DFT results

Au1 Ca1 N1 Sr1 in Cmcm, No. 63 | PBEsol | lowest zone-center optical phonon frequency (negative if imaginary): 43.67 1/cm
Np1 Si1(001) surface in Cmcm, No. 63, d_slab = 13.6 Å | HSE06 | theoretical energy band gap: 0.00 eV
Cd1 K2 Si1 Te4(100) surface in I-42m, No. 121, d_slab = 8.5 Å | r²SCAN | specific surface energy: 0.20 J/m^2
Mg1 N2 Zr1 in Pnma, No. 62, copper on the magnesium site (CuMg), 1/8 substitution | HSE06 | theoretical HOMO-LUMO gap: 1.873 eV | total magnetic moment per cell: 1 μ_B | highest spin magnetic moment among all atomic sites: 0.586 μ_B
silicon sesquitelluride (Si2Te3) in P-31m, No. 162, nanosheet, thickness of 3 layers | r2SCAN+rVV10 | cleavage energy: 0.34 J/m^2
Ga3AlAs3Sb in R3m, Se substituting for As (site 2 of 3), 1 in 12 | SCAN (remark: doubtful: it includes the strain energy of another functional's geometry) | ΔE_sub: 0.35 eV
Ba1 Cl2 Eu1 H2 in Imma, No. 74 | PBEsol | longitudinal sound speed in the polycrystalline material: 3.706 km s⁻¹ | v_t (polycrystal): 2.080 km s⁻¹ | Debye temperature Θ_D from the average sound velocity: 254.1 K
Ni9 Si2 Ti1 in P4/mmm, No. 123, neutral vacancy on the titanium sublattice (VTi), 48-site supercell | r²SCAN | near-Fermi-level density of states (DOS, window half-width ≈ 0.4 eV): 0.768 states/eV per atom
In5P3Sb2 in C2, neutral In vacancy (site 3 of 3), 40-atom cell, from the pure elements | mBEEF (remark: doubtful: it includes the strain energy of another functional's geometry) | energy of formation: 3.85 eV
Cl6 Ge1 Mn1 Tl2 in R-3, No. 148, neutral antisite germanium on the thallium sublattice (GeTl), 30-site supercell | r²SCAN (remark: not the ground state) | total magnetic moment per cell: 16 μ_B | highest spin magnetic moment among all atomic sites: 4.519 μ_B
Cd1 In1 P1 Se1, slab model of the (11-20) surface, approximately 8 Å thick, indexed in the unit cell of the ordered structure | HISS | theoretical lowest direct bandgap: 2.469 eV
Hg2 S3 Se1 Zn2(010) surface in Cm, No. 8, d_slab = 6.0 Å | PBEsol | theoretical lowest direct bandgap: 1.709 eV